Calculated properties

PBEsol on rescaled r2SCAN geometries predicts that argon at an interstitial site (Arᵢ) in ZrSi₂ (space group No. 63) (Ar_Si plus the displaced Si atom, 1 bar Ar atmosphere, compound formation excluded) (remark: not checked against measurements) has a log10 of the solubility in Ar atoms per host atom (100 °C) of -116.7, a log10 of the solubility in Ar atoms per host atom (400 °C) of -67.6 and a log10 of the solubility in Ar atoms per host atom (800 °C) of -44.9.
DFT (r2SCAN) gives argon at an interstitial site (Arᵢ) in TiSi₂ (space group No. 63) (argon pressure of 1 bar, provided no compound is formed) (remark: not checked against measurements; the lowest interstitial has a host atom off its site, which may take a high barrier to reach; the small cell strains the interstitial, raising its energy) a log10 of the solubility in Ar atoms per host atom (100 °C) of -153.2, a log10 of the solubility in Ar atoms per host atom (400 °C) of -88.0 and a log10 of the solubility in Ar atoms per host atom (800 °C) of -57.8.
PBEsol on rescaled r2SCAN geometries gives argon at an interstitial site (Arᵢ) in IrAl (space group No. 221) (argon pressure of 1 bar, provided no compound is formed) (remark: not checked against measurements; the real crystal is probably full of vacancies, unlike this ideal one; the small cell strains the interstitial, raising its energy) a log10 of the solubility in Ar atoms per host atom (100 °C) of -196.2, a log10 of the solubility in Ar atoms per host atom (400 °C) of -111.7 and a log10 of the solubility in Ar atoms per host atom (800 °C) of -72.4.
r2SCAN+rVV10 on rescaled r2SCAN geometries predicts that interstitial Ar in Ti2AlC (space group P63/mmc) (under 1 bar of Ar, if no compound forms) (remark: not checked against measurements) has a log10 of the solubility in Ar atoms per host atom (100 °C) of -84.3, a log10 of the solubility in Ar atoms per host atom (400 °C) of -50.0 and a log10 of the solubility in Ar atoms per host atom (800 °C) of -34.1.